- rhombohedral LaCuO₂(01-12)/hexagonal MoTe₂(0001) interface: r²SCAN+rVV10 with HSE06 band edges valence band step from MoTe₂ to LaCuO₂ -0.593 eV, conduction band step from MoTe₂ to LaCuO₂ 2.02 eV
- rhombohedral AlF₃(11-20)/trigonal SiO₂(01-11) interface, coincidence cell 3: r²SCAN+rVV10 with HSE06 band edges valence band step from SiO₂ to AlF₃ -2.73 eV, conduction band step from SiO₂ to AlF₃ 0.156 eV
- hexagonal Al₅C₃N(0001)/cubic Si(111) interface, coincidence cell 2: r²SCAN+rVV10 with HSE06 band edges valence band step from Si to Al₅C₃N -1.23 eV, conduction band step from Si to Al₅C₃N -0.0491 eV
- hexagonal InN(10-10)/orthorhombic LaYO₃(110) interface: r²SCAN+rVV10 with HSE06 band edges valence band step from LaYO₃ to InN 1.89 eV, conduction band step from LaYO₃ to InN -3.78 eV
- orthorhombic Bi₂MoO₆(110)/tetragonal CaHI(001) interface: r²SCAN+rVV10 with HSE06 band edges valence band step from CaHI to Bi₂MoO₆ -0.398 eV, conduction band step from CaHI to Bi₂MoO₆ -1.27 eV
- P212121 BaGeO3(001) on P42/mnm MgF2(101): r²SCAN+rVV10 with HSE06 band edges valence band step from MgF₂ to BaGeO₃ 2.21 eV, conduction band step from MgF₂ to BaGeO₃ -1.92 eV
- R-3m Sb2Te3(0001) on Fd-3m Si(111): r²SCAN+rVV10 with HSE06 band edges valence band step from Si to Sb₂Te₃ 0.223 eV, conduction band step from Si to Sb₂Te₃ -0.681 eV
- orthorhombic Zn₂PN₃(100)/orthorhombic Ta₃N₅(110) interface: r²SCAN+rVV10 with HSE06 band edges valence band step from Ta₃N₅ to Zn₂PN₃ -0.0278 eV, conduction band step from Ta₃N₅ to Zn₂PN₃ 1.95 eV
- tetragonal CsN₃(100)/hexagonal ZnS(10-10) [4H polytype] interface: r²SCAN+rVV10 with HSE06 band edges valence band step from ZnS to CsN₃ -1.23 eV, conduction band step from ZnS to CsN₃ 0.726 eV
- P63/mmc MnTe(0001) on F-43m SiGe(110): r²SCAN+rVV10 with HSE06 band edges valence band step from SiGe to MnTe -0.0812 eV, conduction band step from SiGe to MnTe -0.0243 eV
- P6322 SrTa4O11(11-20) on P42/mmc PtS(100): r²SCAN+rVV10 with HSE06 band edges valence band step from PtS to SrTa₄O₁₁ -2.45 eV, conduction band step from PtS to SrTa₄O₁₁ 0.893 eV
- trigonal SnS₂(0001)/rhombohedral RbPrSe₂(0001) interface, coincidence cell 2: r²SCAN+rVV10 with HSE06 band edges (remark: 4f levels left out) valence band step from RbPrSe₂ to SnS₂ -1.91 eV, conduction band step from RbPrSe₂ to SnS₂ -2.14 eV